Simulation summary

Within DFT (PBE), TaVTeSe7 in P1 is found to have a mean separation ⟨d⟩ between selenium and its 5 closest neighbors of 2.786 Å.
Li$_6$Sb$_2$Se$_3$S$_3$ in P1, no. 1 was studied in DFT (PBEsol), where its mean separation ⟨d⟩ between selenium and its 5 closest neighbors equals 2.611 Å.